According to r2SCAN+rVV10, MoCrS4 (P-6m2, #187) has a single-crystal elastic constant C33 of 46.96 GPa and a single-crystal elastic constant C44 of 15.27 GPa.

At the PBEsol level, Rb2MgF4 (I4/mmm, #139) (on the lattice of K2MgF4) shows a single-crystal elastic constant C33 of 148.8 GPa, a single-crystal elastic constant C44 of 7.44 GPa and a ν_H of 0.366.